First-principles data

r2SCAN+rVV10 predicts that a free-standing (-111) film of 2 cation layers cut from monoclinic (P21/c) HfO2 (with 4 H2O taken up on each face per 44 Å² cell) (remark: not checked against measurements) has a surface stress f along the 6.69 Å cell axis (f > 0 for tension) of 1.35 N/m, a diagonal component of the surface stress tensor perpendicular to the 6.69 Å lattice vector (tension taken as positive) of 1.41 N/m and a shear surface stress along the 6.69 Å cell edge (absolute value) of 0.15 N/m.